Formula  Space group  Method  Plasma frequency [eV]  Root mean square (RMS) electron velocity on the Fermi surface [×10⁵ m/s]  ρ·λ [×10⁻¹⁶ Ω m²]  Lowest plasma frequency ωp [eV]  ωp,max [eV]  ρ0λ along the best axis [×10⁻¹⁶ Ω m²]
BaPd2Al  R-3m  r²SCAN  4.60  6.34  15.8  2.53  5.35  12.3